Calculated properties

tantalum monoarsenide in I4_1md, tetragonal, free-standing (100) nanofilm (thickness 0.52 nm), 3 atomic layers, 300 K, current along [001] | r2SCAN (remark: not checked against measurements) | ballistic conductance per unit width at E − EF = -0.2 eV: 1.27 G₀/nm | ballistic conductance per unit width at E − EF = -0.1 eV: 1.21 G₀/nm | ballistic conductance per unit width at E − EF = +0.1 eV: 1.28 G₀/nm | ballistic conductance per unit width at E − EF = +0.2 eV: 1.34 G₀/nm
fluorinated monoclinic ZrO2(-111), with 18.0 F per nm², reaction Zr* + 4 F* + 2 HI(g) → Zr vacancy + ZrF2I2(g) + 2 HF(g) at a top Zr atom (originally bonded to already come out onto the surface, 6.4 Å from its site, and has 6 F), in a rebuilt form of the surface, 1.33 nm² cell | rev-vdW-DF2//r2SCAN+rVV10 (remark: r2SCAN+rVV10 missed its lab check on which materials etch; the surface has many rebuilt forms, and lower ones may exist; the surface is metastable, as it has a lower form) | overall reaction energy per removed atom: 2.73 eV